[DFT (r2SCAN)] amorphous oxide of In and Ga in the atomic ratio 3:1, O atom (bonded to 3 In; 1.97 Å from the defect) at interstitial H (charge +1; as a hydroxyl; nearest metals In at 2.5 Å, In at 2.7 Å, In at 2.9 Å, In at 3.2 Å and In at 3.3 Å) (remark: such values missed their lab check; a learned potential made the glass): ¹⁷O quadrupolar coupling constant C_Q = 4.62 MHz, EFG tensor asymmetry = 0.39
[DFT (r2SCAN)] amorphous oxide of In and Ga in the atomic ratio 2:1, O atom (bonded to 2 In and 2 Ga; 3.42 Å from the defect) at interstitial H (charge -1; as a hydroxyl; nearest metals In at 2.4 Å, In at 2.5 Å, In at 2.5 Å, In at 2.9 Å and Ga at 3.2 Å) (remark: such values missed their lab check; a learned potential made the glass; it may ionize in a larger cell; metals trap two of the electrons, and in HSE06 such forms are almost never as stable as charge +1; includes a lasting rearrangement of the glass): ¹⁷O quadrupolar coupling constant C_Q = -2.17 MHz, EFG tensor asymmetry = 0.21
[DFT (r2SCAN)] amorphous In-Ga-Zn oxide (In:Ga:Zn = 2:1:2), O atom (bonded to 1 Ga and 3 Zn; 3.44 Å from the defect) at interstitial H (charge -1; as a hydroxyl; nearest metals Zn at 2.4 Å, Zn at 2.5 Å, In at 2.7 Å, In at 2.9 Å and In at 3.0 Å) (remark: such values missed their lab check; a learned potential made the glass; it may ionize in a larger cell; metals trap two of the electrons, and in HSE06 such forms are almost never as stable as charge +1; includes a lasting rearrangement of the glass; the sign means little, as η is near 1): ¹⁷O quadrupolar coupling constant C_Q = 2.92 MHz, EFG tensor asymmetry = 0.95
[LAK on r²SCAN geometries] non-crystalline In–Ga–Zn oxide with [In]:[Ga]:[Zn] = 1:1:4, O atom (bonded to 1 In, 1 Ga and 1 Zn; 3.42 Å from the defect) at interstitial H (charge -1; as a hydroxyl; nearest metals Zn at 2.4 Å, Ga at 2.6 Å, Zn at 2.6 Å, Ga at 2.7 Å and Zn at 2.8 Å) (remark: such values missed their lab check; a learned potential made the glass; the structure isn't a minimum in HSE06; it may ionize in a larger cell; metals trap two of the electrons, and in HSE06 such forms are almost never as stable as charge +1; includes a lasting rearrangement of the glass): ¹⁷O quadrupolar coupling constant C_Q = 4.82 MHz
[DFT (r2SCAN)] amorphous Ga-Zn oxide (Ga:Zn = 1:1), O atom (bonded to 2 Ga and 1 Zn; 3.62 Å from the defect) at an O vacancy (charge 0; the missing O was bonded to 3 Ga; nearest metals Ga at 1.6 Å, Ga at 1.7 Å, Ga at 2.4 Å, Zn at 3.0 Å and Zn at 3.4 Å) (remark: such values missed their lab check; a learned potential made the glass): ¹⁷O quadrupolar coupling constant C_Q = -3.25 MHz, EFG tensor asymmetry = 0.17
[LAK on r²SCAN geometries] amorphous oxide of In and Zn in the atomic ratio 1:5, O atom (bonded to 1 In and 3 Zn; 2.59 Å from the defect) at interstitial H (charge -1; as H on metal; nearest metals Zn at 1.7 Å, In at 1.9 Å, In at 2.8 Å, Zn at 2.8 Å and Zn at 2.9 Å) (remark: such values missed their lab check; a learned potential made the glass; usually not the lowest form at this charge; the sign means little, as η is near 1): ¹⁷O quadrupolar coupling constant C_Q = -2.92 MHz
[DFT (r2SCAN)] amorphous oxide of Ga and Zn in the atomic ratio 2:1, O atom (bonded to 2 Ga and 1 Zn; 2.87 Å from the defect) at an O vacancy (charge +2; the missing O was bonded to 2 Ga and 1 Zn; nearest metals Zn at 2.4 Å, Ga at 2.5 Å, Ga at 2.8 Å, Ga at 2.9 Å and Zn at 3.3 Å) (remark: such values missed their lab check; a learned potential made the glass): ¹⁷O quadrupolar coupling constant C_Q = 5.79 MHz, EFG tensor asymmetry = 0.51
[HSE06 on r²SCAN geometries] amorphous oxide of In and Ga in the atomic ratio 1:2, O atom (bonded to 2 In and 1 Ga at 1.82 to 2.12 Å), defect-free, melt-quenched sample 4 (remark: such values missed their lab check; a learned potential made the glass): ¹⁷O quadrupolar coupling constant C_Q = 5.23 MHz
[LAK on r²SCAN geometries] amorphous In-Ga-Zn oxide (In:Ga:Zn = 1:4:1), O atom (bonded to 1 In, 2 Ga and 1 Zn; to 1 In and 2 Ga without the defect; 3.96 Å from the defect) at an O vacancy holding two H (charge +2; as one H on metal and a hydroxyl; the missing O was bonded to 2 Ga and 1 Zn; nearest metals Ga at 1.8 Å, Ga at 1.9 Å, Zn at 2.6 Å, Ga at 2.9 Å and Ga at 3.7 Å) (remark: such values missed their lab check; a learned potential made the glass): ¹⁷O quadrupolar coupling constant C_Q = 1.84 MHz
[HSE06 on r²SCAN geometries] amorphous oxide of In and Ga in the atomic ratio 1:1, O atom (bonded to 2 In and 1 Ga; 2.75 Å from the defect) at an O vacancy holding one H (charge +1; as H on metal; the missing O was bonded to 2 In and 1 Ga; nearest metals Ga at 1.7 Å, In at 2.2 Å, In at 2.3 Å, In at 3.6 Å and In at 3.7 Å) (remark: such values missed their lab check; a learned potential made the glass): ¹⁷O quadrupolar coupling constant C_Q = 6.20 MHz
[HSE06 on r²SCAN geometries] non-crystalline In–Ga–Zn oxide with [In]:[Ga]:[Zn] = 1:2:1, O atom (bonded to 2 In and 1 Ga; to 3 In without the defect; 2.54 Å from the defect) at an O vacancy holding one H (charge -1; as H on metal; the missing O was bonded to 1 In and 2 Ga; nearest metals Ga at 1.9 Å, Ga at 1.9 Å, Zn at 3.0 Å, Ga at 3.1 Å and Ga at 3.2 Å) (remark: such values missed their lab check; a learned potential made the glass; it may ionize in a larger cell; metals trap two of the electrons, and in HSE06 such forms are almost never as stable as charge +1; includes a lasting rearrangement of the glass): ¹⁷O quadrupolar coupling constant C_Q = -6.13 MHz
[LAK on r²SCAN geometries] amorphous oxide of In and Zn in the atomic ratio 5:1, O atom (bonded to 3 In and 1 Zn; 2.87 Å from the defect) at interstitial H (charge -1; as a hydroxyl; nearest metals Zn at 2.4 Å, In at 2.6 Å, In at 2.6 Å, In at 2.7 Å and In at 2.9 Å) (remark: such values missed their lab check; a learned potential made the glass; metals trap two of the electrons, and in HSE06 such forms are almost never as stable as charge +1; includes a lasting rearrangement of the glass): ¹⁷O quadrupolar coupling constant C_Q = -1.38 MHz
[HSE06 on r²SCAN geometries] non-crystalline In–Ga–Zn oxide with [In]:[Ga]:[Zn] = 3:2:1, O atom (neighbours Ga at 1.90 Å (which has 5 O), Zn at 1.99 Å (5 O), In at 2.10 Å (6 O); 2.47 Å from the defect) at an O vacancy (charge 0; the missing O was bonded to 1 In and 2 Ga; nearest metals Ga at 1.5 Å, Ga at 1.7 Å, In at 2.7 Å, Ga at 3.3 Å and Zn at 3.6 Å) (remark: such values missed their lab check; a learned potential made the glass): ¹⁷O quadrupolar coupling constant C_Q = 5.51 MHz, EFG tensor asymmetry = 0.10
[DFT (r2SCAN)] amorphous oxide of Ga and Zn in the atomic ratio 1:5, O atom (bonded to 1 Ga and 3 Zn at 1.93 to 2.05 Å), defect-free, melt-quenched sample 3 (remark: such values missed their lab check; a learned potential made the glass): ¹⁷O quadrupolar coupling constant C_Q = -2.32 MHz, EFG tensor asymmetry = 0.87
[LAK on r²SCAN geometries] non-crystalline In–Ga–Zn oxide with [In]:[Ga]:[Zn] = 10:1:1, O atom (neighbours Ga at 1.84 Å (which has 4 O), In at 2.05 Å (6 O), In at 2.10 Å (5 O); 3.77 Å from the defect) at interstitial H (charge -1; as H on metal; nearest metals Zn at 1.9 Å, Ga at 2.0 Å, In at 2.1 Å, In at 3.1 Å and In at 3.1 Å) (remark: such values missed their lab check; a learned potential made the glass; usually not the lowest form at this charge): ¹⁷O quadrupolar coupling constant C_Q = 4.02 MHz, EFG tensor asymmetry = 0.36
[HSE06 on r²SCAN geometries] non-crystalline In–Ga–Zn oxide with [In]:[Ga]:[Zn] = 4:1:1, O atom (of a hydroxyl; neighbours Ga at 2.05 Å (which has 6 O), In at 2.26 Å (5 O), In at 2.34 Å (6 O); H at 0.991 Å; 0.99 Å from the defect) at interstitial H (charge +1; as a hydroxyl; nearest metals Ga at 2.7 Å, In at 2.7 Å, In at 2.8 Å, In at 2.9 Å and In at 3.0 Å) (remark: such values missed their lab check; a learned potential made the glass; includes a lasting rearrangement of the glass): ¹⁷O quadrupolar coupling constant C_Q = -4.79 MHz, EFG tensor asymmetry = 0.69
[HSE06 on r²SCAN geometries] amorphous In-Ga-Zn oxide (In:Ga:Zn = 1:1:2), O atom (bonded to 2 In and 1 Zn; 3.68 Å from the defect) at an O vacancy (charge +2; the missing O was bonded to 2 In and 2 Zn; nearest metals Zn at 2.3 Å, In at 2.3 Å, In at 2.4 Å, Zn at 2.9 Å and Zn at 3.2 Å) (remark: such values missed their lab check; a learned potential made the glass; includes a lasting rearrangement of the glass): ¹⁷O quadrupolar coupling constant C_Q = 4.26 MHz
[HSE06 on r²SCAN geometries] non-crystalline In–Ga–Zn oxide with [In]:[Ga]:[Zn] = 2:3:1, O atom (bonded to 1 In, 1 Ga and 1 Zn; 2.59 Å from the defect) at an O vacancy (charge 0; the missing O was bonded to 2 In and 2 Ga; nearest metals Ga at 1.6 Å, In at 2.0 Å, In at 2.2 Å, Ga at 2.2 Å and Zn at 3.5 Å) (remark: such values missed their lab check; a learned potential made the glass): ¹⁷O quadrupolar coupling constant C_Q = 2.74 MHz
[DFT (r2SCAN)] amorphous oxide of In and Zn in the atomic ratio 1:1, O atom (bonded to 1 In and 3 Zn; 2.95 Å from the defect) at interstitial H (charge -1; as H on metal; nearest metals Zn at 1.6 Å, In at 2.0 Å, In at 2.7 Å, Zn at 2.7 Å and Zn at 2.8 Å) (remark: such values missed their lab check; a learned potential made the glass; usually not the lowest form at this charge; includes a lasting rearrangement of the glass): ¹⁷O quadrupolar coupling constant C_Q = -1.59 MHz, EFG tensor asymmetry = 0.66
[DFT (r2SCAN)] Ga2O3 (amorphous), O atom (bonded to 3 Ga; 2.62 Å from the defect) at an O vacancy holding two H (charge 0; as two H on metals; the missing O was bonded to 3 Ga; nearest metals Ga at 1.7 Å, Ga at 2.1 Å, Ga at 2.9 Å, Ga at 3.2 Å and Ga at 3.5 Å) (remark: such values missed their lab check; a learned potential made the glass): ¹⁷O quadrupolar coupling constant C_Q = 5.39 MHz, EFG tensor asymmetry = 0.33
[HSE06 on r²SCAN geometries] In2O3 (amorphous), O atom (bonded to 3 In; 3.19 Å from the defect) at an O vacancy holding two H (charge +2; as one H on metal and a hydroxyl; the missing O was bonded to 4 In; nearest metals In at 2.1 Å, In at 2.1 Å, In at 2.4 Å, In at 2.6 Å and In at 3.5 Å) (remark: such values missed their lab check; a learned potential made the glass): ¹⁷O quadrupolar coupling constant C_Q = 6.33 MHz
[HSE06 on r²SCAN geometries] amorphous Ga-Zn oxide (Ga:Zn = 5:1), O atom (bonded to 2 Ga and 1 Zn; 3.07 Å from the defect) at interstitial H (charge -1; as a hydroxyl; nearest metals Ga at 2.4 Å, Ga at 2.5 Å, Ga at 2.5 Å, Ga at 2.7 Å and Ga at 2.9 Å) (remark: such values missed their lab check; a learned potential made the glass; metals trap two of the electrons; includes a lasting rearrangement of the glass): ¹⁷O quadrupolar coupling constant C_Q = 5.33 MHz
[HSE06 on r²SCAN geometries] amorphous In-Zn oxide (In:Zn = 1:2), O atom (bonded to 1 In and 3 Zn; 4.00 Å from the defect) at an O vacancy holding one H (charge -1; as H on metal; the missing O was bonded to 2 In and 2 Zn; nearest metals Zn at 1.9 Å, In at 1.9 Å, Zn at 2.4 Å, In at 2.6 Å and Zn at 3.0 Å) (remark: such values missed their lab check; a learned potential made the glass; it may ionize in a larger cell; metals trap two of the electrons, and in HSE06 such forms are almost never as stable as charge +1): ¹⁷O quadrupolar coupling constant C_Q = -1.89 MHz
[DFT (r2SCAN)] low-density amorphous InGaZnO4 (5.53 g/cm³), O atom (of a hydroxyl; neighbours Ga at 1.90 Å (which has 5 O), Zn at 2.10 Å (4 O), Zn at 2.13 Å (4 O); H at 0.993 Å; 0.99 Å from the defect) at interstitial H (charge +1; as a hydroxyl; nearest metals Ga at 2.3 Å, Zn at 2.4 Å, Zn at 2.5 Å, Zn at 2.5 Å and Ga at 2.9 Å) (remark: such values missed their lab check; a learned potential made the glass): ¹⁷O quadrupolar coupling constant C_Q = -5.22 MHz, EFG tensor asymmetry = 0.77
[HSE06 on r²SCAN geometries] amorphous In-Ga-Zn oxide (In:Ga:Zn = 5:1:3), O atom (bonded to 2 In and 2 Zn; 3.25 Å from the defect) at interstitial H (charge -1; as a hydroxyl; nearest metals Ga at 2.3 Å, Zn at 2.4 Å, In at 2.7 Å, Zn at 2.8 Å and In at 2.9 Å) (remark: such values missed their lab check; a learned potential made the glass; it may ionize in a larger cell; metals trap two of the electrons, and in HSE06 such forms are almost never as stable as charge +1; includes a lasting rearrangement of the glass): ¹⁷O quadrupolar coupling constant C_Q = -2.95 MHz
[DFT (r2SCAN)] amorphous In-Zn oxide (In:Zn = 1:3), O atom (bonded to 4 Zn at 1.99 to 2.17 Å), defect-free, quenched sample 5 (remark: such values missed their lab check; a learned potential made the glass): ¹⁷O quadrupolar coupling constant C_Q = -2.76 MHz, EFG tensor asymmetry = 0.58
[LAK on r²SCAN geometries] non-crystalline In–Ga–Zn oxide with [In]:[Ga]:[Zn] = 3:1:1, O atom (bonded to 3 In; 3.13 Å from the defect) at an O vacancy (charge +2; the missing O was bonded to 3 In; nearest metals In at 2.2 Å, In at 2.5 Å, In at 3.1 Å, Ga at 3.5 Å and In at 3.5 Å) (remark: such values missed their lab check; a learned potential made the glass): ¹⁷O quadrupolar coupling constant C_Q = 2.77 MHz
[DFT (r2SCAN)] amorphous oxide of In and Ga in the atomic ratio 1:5, O atom (bonded to 3 Ga; 3.27 Å from the defect) at interstitial H (charge +1; as a hydroxyl; nearest metals Ga at 2.4 Å, Ga at 2.5 Å, Ga at 2.7 Å, Ga at 2.7 Å and In at 3.5 Å) (remark: such values missed their lab check; a learned potential made the glass; includes a lasting rearrangement of the glass): ¹⁷O quadrupolar coupling constant C_Q = 4.86 MHz, EFG tensor asymmetry = 0.47
[LAK on r²SCAN geometries] non-crystalline In–Ga–Zn oxide with [In]:[Ga]:[Zn] = 5:1:6, O atom (bonded to 3 In; to 4 In without the defect; 3.89 Å from the defect) at an O vacancy holding two H (charge +2; as one H on metal and a hydroxyl; the missing O was bonded to 1 In and 2 Zn; nearest metals Zn at 1.9 Å, Zn at 2.0 Å, In at 2.2 Å, Zn at 2.7 Å and Zn at 3.1 Å) (remark: such values missed their lab check; a learned potential made the glass): ¹⁷O quadrupolar coupling constant C_Q = 3.27 MHz
[LAK on r²SCAN geometries] non-crystalline In–Ga–Zn oxide with [In]:[Ga]:[Zn] = 3:1:2, O atom (bonded to 1 In, 1 Ga and 2 Zn; 3.21 Å from the defect) at an O vacancy holding one H (charge -1; as H on metal; the missing O was bonded to 1 In, 1 Ga and 2 Zn; nearest metals Ga at 2.0 Å, Zn at 2.1 Å, Zn at 2.1 Å, In at 2.5 Å and Ga at 3.3 Å) (remark: such values missed their lab check; a learned potential made the glass; it may ionize in a larger cell; metals trap two of the electrons, and in HSE06 such forms are almost never as stable as charge +1): ¹⁷O quadrupolar coupling constant C_Q = -2.45 MHz
[DFT (r2SCAN)] non-crystalline In–Ga–Zn oxide with [In]:[Ga]:[Zn] = 2:1:3, O atom (bonded to 2 In and 2 Zn; 3.36 Å from the defect) at an O vacancy holding one H (charge +1; as H on metal; the missing O was bonded to 1 Ga and 2 Zn; nearest metals Ga at 1.8 Å, Zn at 1.9 Å, Zn at 2.1 Å, Zn at 2.9 Å and Ga at 3.3 Å) (remark: such values missed their lab check; a learned potential made the glass): ¹⁷O quadrupolar coupling constant C_Q = 1.95 MHz, EFG tensor asymmetry = 0.56